DFT results

Formula & Space group & Case & Theory & Remark & Result \\
\hline
H-terminated Si(100)-(2×1) with one H per dimer atom & - & reaction Si-H* + SiCl4 → Si-SiCl3* + HCl (ligand exchange on a hydrogen-ended surface), in-plane supercell area 1.18 nm² & ωB97M-V//r2SCAN+rVV10 with a CCSD(T) cluster correction & not checked against measurements & activation energy from the adsorbed state 2.24 eV; transition-state energy relative to the separated reactants 1.86 eV; backward barrier from the adsorbed products 1.66 eV; E_a,overall incl. desorption (largest energy increase from any state to a later one) 2.24 eV \\
reactant complex of the gas-phase reaction Hf(CH3CH(CH3)O)4 + SiH3OH → Hf(CH3CH(CH3)O)3(OSiH3) + CH3CH(CH3)OH & - & singlet; second reactant: a molecular model of a lone silanol, in its smallest model; surface modeled: silica & ωB97M-V//ωB97X-D3(BJ) & not checked against measurements & enthalpy minus the summed enthalpies of the isolated reactants, all at 298 K -70.3 kJ mol⁻¹ \\
gas-phase reaction SnH3(CF3) → SnH3 + CF3 & - & - & PBE0-D3(BJ) & - & ΔH_diss(298 K) of the bond 261.6 kJ mol⁻¹; ΔrS(298 K, 1 bar) 164 J/(mol K) \\
slab model of the orthorhombic Pca21 ZrO2 (110) surface (free-standing, 5 cation layers) & - & without surface passivation, polar axis along [001] & HSE06 on r2SCAN+rVV10 geometries & this method missed its lab check; the k-mesh can miss a band edge & ionisation potential from the bulk valence band maximum at the higher-vacuum-level face 6.91 eV; ionisation potential from the bulk valence band maximum at the lower-vacuum-level face 6.78 eV \\
I in place of one Al atom 5.4 Å below the Al-terminated Al3Ti(110) surface & - & - & rev-vdW-DF2 & this method missed its lab check on pure metals & I-for-Al substitutional energy with μ(I) = E(HI, gas) − ½E(H2, gas) and μ(Al) = E(solid Al) per atom 1.66 eV \\
HfZrO4 & Pc & vacancy-W pair (V_Hf–W_Hf), alloy with ordered site occupancies, energetically preferred defect structure taken separately for each charge & DD-r2SCAN & the supercell may bias an open shell's anisotropy; not checked against measurements & minimum eigenvalue of the elastic dipole tensor P(q = -3), electron chemical potential at the VBM (positive for a defect that expands the host) 1.2 eV; middle principal elastic dipole moment at charge -3, Fermi level at VBM (sign convention: positive expands the crystal) 11.0 eV; largest principal elastic dipole component, q = -3, Fermi level referenced to and set at the VBM (positive sign for lattice dilation) 12.6 eV \\
the gas-phase dissociation Ta(NtBu)F3⁻ → TaF3⁻ + NtBu & - & - & ωB97M-V//ωB97X-D3(BJ) & not checked against measurements & reaction energy for dissociation at 0 K 5.71 eV \\
aqueous [Al(C10H12N2O8)(OH)]²⁻ ion & - & octahedral, singlet, ligand bound by 2 amine N and 3 carboxyl O; ligand, in any protonation state: ethylenediaminetetraacetate & B3LYP-D4/C-PCM with 12 explicit outer waters & - & average distance from aluminum to the coordinated carboxyl oxygen 1.888 angstrom; mean length of the Al–N bonds to the ligand's amine donors 2.153 angstrom; mean bond length ⟨Al–OH⟩ 1.791 angstrom; n_HB donated to outer-shell waters 1; H-bond count with outer waters (solute as acceptor) 10 \\
the gas-phase reaction [AlCl2(OtBu)]2 → 2 AlCl2(OtBu) & - & - & a collision-limit estimate on CCSD(T)//PBE0-D3(BJ) & not checked against measurements & log10 of an upper bound on the high-pressure rate constant in s⁻¹ at 200 °C -12.9; log10 of an upper bound on the high-pressure rate constant in s⁻¹ at 300 °C -7.0; log10 of an upper bound on the high-pressure rate constant in s⁻¹ at 400 °C -2.8 \\
TiN & Fm-3m & constant hydrostatic P = 4 GPa, tension ∥ [111], other σ_ij relaxed, σ and ε referenced to the state under P alone & DFT (r2SCAN) & - & volume change at 1% tensile strain 0.5 %; volume change at 2.5% tensile strain 1.3 %; volume change at 5% tensile strain 2.6 %; volume change at 7.5% tensile strain 4.0 %; volume change at 10% tensile strain 5.5 %; volume change at 12.5% tensile strain 7.0 % \\
reaction Ta((CH3)3CN)(N(CH3)2)2(NH3)* → Ta((CH3)3CN)(N(CH3)2)2(NH2)* + H* on N-terminated ε-TaN(10-11) & - & - & harmonic transition-state theory on r2SCAN+rVV10//rev-vdW-DF2 & the same calculation in rev-vdW-DF2 missed its lab check on barriers & lg(k_fwd/s⁻¹) at 200 °C 5.7; lg(k_fwd/s⁻¹) at 300 °C 6.9; lg(k_fwd/s⁻¹) at 400 °C 7.7; log10 of the reverse rate constant in s⁻¹ at 300 °C, per site at unit coverages -3.4 \\
an isolated pair of neutral O and Ag atoms & - & lowest electronic state found, spin-unrestricted & scalar-relativistic r2SCAN & - & total spin squared ⟨S²⟩ at an interatomic distance of 0.2 Å 0.76; total spin squared ⟨S²⟩ at an interatomic distance of 0.25 Å 0.76; total spin squared ⟨S²⟩ at an interatomic distance of 0.3 Å 0.75; total spin squared ⟨S²⟩ at an interatomic distance of 0.35 Å 0.75; total spin squared ⟨S²⟩ at an interatomic distance of 0.4 Å 0.75; total spin squared ⟨S²⟩ at an interatomic distance of 0.45 Å 0.76 \\
ionic dissociation of CH4O3S in liquid H2O yielding CH3O3S⁻ + H⁺ & - & ligand, in any protonation state: methanesulfonate & LC-ωPBE-D3(BJ)/SMD//B3LYP-D4 with no outer waters and a literature proton hydration energy & the same calculation in ωB97M-V/SMD missed its lab check; the method's mean absolute error on like measurements is 3.8 log units & dissociation constant (pKa, 25 °C) -4.2 \\
clean monoclinic HfO2(-111) surface & - & band of the antisymmetric deformation of CH3 bonded to Si (6 modes per cell) at the reacting site after the step SiMe3(NMe2) → SiMe3* + NMe2*, 1.3 nm² per periodic cell & DFT (PBEsol) & not checked against measurements; the product may have lower forms; rough, from few k-points & per-cell infrared absorption intensity summed over x and y in the surface plane 19 km/mol \\
near-interface N dangling bond back-bonded to three Al atoms in Al2O3/Al0.25Ga0.75N(0001) & - & 1.1 Å into the Al0.25Ga0.75N from interface 2, the N face, (000-1), of Al0.25Ga0.75N against Al2O3, total charge 0, reaction: N• + H2 → N-H + H & hybrid DFT (HSE06) & one path at one site in one model; the start was held apart, and is no minimum; the H2 is bound to the site; the released atom ends up bonded, not free; a doubtful saddle; no saddle lies above both ends; not checked against measurements & activation energy of the forward reaction 0.00 eV \\
reaction of adsorbed N,N'-diisopropylacetamidinate with adsorbed CH3CH2OH to give adsorbed N,N'-diisopropylacetamidine and adsorbed CH3CH2O on Cu(111) & - & HiPr-amd: N,N'-diisopropylacetamidine, iPr-amd: N,N'-diisopropylacetamidinate & rev-vdW-DF2 & this method missed its lab check & E_a relative to separately adsorbed reactants 0.08 eV \\
one H atom captured in an O vacancy in a-InGaZnO_x (In:Ga:Zn = 1:1:2) & - & charge: +1, H–Ga bonds: 1.70 Å and 1.76 Å, nearest O to H: 2.60 Å & DFT (r2SCAN) & a learned potential made the glass; this method's wavenumbers just missed their lab check & wavenumber of the stiffest harmonic H mode 1549 cm-1; net Bader charge of H -0.46 e \\
gaseous triethoxoaluminium (Al(OEt)3) & - & Al atom (bonded to 3 O), isolated molecule & r2SCAN+rVV10 & - & length of the Al–O bond 1.68 angstrom \\
GaN(0001) with 75% of the surface Ga atoms terminated by OH and 25% by H2O, after replacement of 2.9 OH/nm² with Cl & - & 1.05 nm² slab cell & r2SCAN+rVV10 & from a provisional projection; the polar slab has an unscreened field; the starting surface has a lower form & mean Cl-Ga ICOHP for added chlorine bonded to 1 Ga -6.40 eV; mean ICOBI per Cl–Ga bond, added Cl with 1 Ga neighbours 0.79 \\
gaseous Al(CH3)2Br & - & - & ωB97X-D3(BJ) & - & total dipole moment 2.30 D \\
SiO(OH)2(g) dissociating to SiO(OH)(g) and OH(g) & - & - & B2GP-PLYP-D3(BJ)//ωB97X-D3(BJ) & not checked against measurements & bond strength (BDE, 0 K) 5.35 eV \\
single Al adatom at an A-type step on Al(111) with Mn in every other edge site & - & - & transition-state theory on RPBE with PBEsol's prefactor & the same calculation in r2SCAN+rVV10 missed its lab check on barriers; the added element's arrangement is assumed; only a scale, as the barrier is under 3 kT & hop frequency per pathway for crossing the descending step at 25 °C 2e+12 s⁻¹; hop frequency per pathway for crossing the descending step at 100 °C 2.1e+12 s⁻¹; hop frequency per pathway for crossing the descending step at 250 °C 2.3e+12 s⁻¹; hop frequency per pathway for crossing the descending step at 400 °C 2.3e+12 s⁻¹ \\
zincblende SiGe & F-43m & Tc replacing Si, ordered-alloy cell, N↑ − N↓ equivalent to 1 μB with defect charge 0 and 0 μB with defect charge -1 & DFT (r2SCAN) & - & mass-weighted atomic displacement between the relaxed 0 and -1 charge states 0.80 amu^½ Å; largest shift in atomic position between the relaxed 0 and -1 charge states 0.04 angstrom \\
O–Te pair (neutral atoms, isolated) & - & lowest potential curve found, separated-atom asymptote set to zero & scalar-relativistic MP2 & not checked against measurements & pair potential V(r) at r = 1.1 Å 39.29 eV; pair potential V(r) at r = 1.2 Å 20.86 eV; pair potential V(r) at r = 1.3 Å 9.561 eV; pair potential V(r) at r = 1.4 Å 2.824 eV; pair potential V(r) at r = 1.5 Å -1.043 eV; pair potential V(r) at r = 1.6 Å -3.125 eV \\
initially bare Ru(0001), after adsorbing 1.3 N per nm² & - & reaction N(g) → N(surface), 0.76 nm² cell & r2SCAN+rVV10 & this method missed its lab check & ΔE_r averaged over coverage from 0 to this value -6.22 eV \\
SiN(CH3)2 adsorbed on Si-terminated ZrSi2(021) (axes c < a < b) & - & - & optB88-vdW//rev-vdW-DF2 & the same calculation in rev-vdW-DF2 missed its lab check & formation energy relative to CH4(g), NH3(g), SiH4(g) and H2(g) 0.50 eV \\
As–Pd pair (neutral atoms, isolated) & - & lowest-lying state found, classical elastic scattering, repulsive part of the interaction, vs. relative kinetic energy & scalar-relativistic MP2 & not checked against measurements & cross section for momentum transfer at an energy of 100 eV 4.38 Å²; cross section for momentum transfer at an energy of 300 eV 2.87 Å²; cross section for momentum transfer at an energy of 1000 eV 1.57 Å²; cross section for momentum transfer at an energy of 3000 eV 0.832 Å² \\
wurtzite AlN carrying Ti on the cation sublattice at 8.33% site occupancy and C on the anion sublattice at 8.33% site occupancy & - & fully relaxed, single Al44Ti4C4N44 SQS, single domain & DFT (LDA) & the same calculation in r2SCAN+rVV10 missed its lab check & piezoelectric modulus d33 8.9 pm/V; piezoelectric modulus d31 -3.4 pm/V; piezoelectric modulus d15 -2.7 pm/V; clamped-film piezoelectric coefficient d33,f along c 6.22 pm/V \\
InGaZnO4 & P2/m & H-F pair (H_i–F_i), cation-ordered structure, total magnetic moment 1 μB for q = +1 and 0 μB for q = 0 & DD-r2SCAN & the same atoms are lower as another defect; such barriers missed their lab check, and real ones can be far lower & classical electron trapping barrier from configuration-coordinate potential energy curves, defect charge +1 before capture 0.32 eV; Marcus activation energy for electron capture by the defect in charge state +1 0.48 eV; classical h⁺ capture barrier (CCD curve crossing, q_initial = 0) 0.00 eV; Marcus hole-capture barrier, q = 0 0.01 eV \\
amorphous In-Ga oxide (In:Ga = 3:1) & - & In atom (bonded to 6 O at 2.14 to 2.28 Å), defect-free, quenched sample 3 & HSE06 on r2SCAN geometries & such values missed their lab check, which had only other elements; a learned potential made the glass & nuclear quadrupole interaction constant C_Q(¹¹⁵In) 214 MHz \\
clean W(110) & - & reaction HfCp2Me2 → Hf(C5H5)2Me* + Me* (HfCp2Me2 = bis(cyclopentadienyl)dimethylhafnium) at a full inhibitor layer of butylphosphonic acid (bound by BuPO3H2 → PC4H10O3* + ½ H2; 5.4 per nm²), less one molecule per cell,, supercell area 1.48 nm², p_gas = 10 Pa & transition-state theory on rev-vdW-DF2//r2SCAN+rVV10 & not checked against measurements; from a constrained structure, not a true saddle; its electronic state is in doubt; the final products' energy is unknown; the inhibitors move aside, over an unknown barrier; the reference layer relaxed to a lower form; with estimated vibrations & log10(net TOF / s⁻¹) at 150 °C, without competing reactions -70.4; log10(net TOF / s⁻¹) at 250 °C, without competing reactions -57.7; log10(net TOF / s⁻¹) at 350 °C, without competing reactions -49.1 \\
a-InGaZnO (In:Ga:Zn = 5:1:3) & - & Zn atom (bonded to 3 O; to 4 O without the defect; 1.90 Å from the defect) at an O vacancy holding one H (charge -1; as H on metal; the missing O was bonded to 1 Ga and 2 Zn; nearest metals In at 1.6 Å, In at 1.8 Å, Zn at 1.9 Å, Zn at 3.5 Å and In at 3.6 Å) & DFT (r2SCAN) & such values missed their lab check; a learned potential made the glass; it may ionize in a larger cell; metals trap two of the electrons, and in HSE06 such forms are almost never as stable as charge +1 & electric quadrupole interaction constant C_Q(⁶⁷Zn) 43.0 MHz; EFG tensor asymmetry 0.57 \\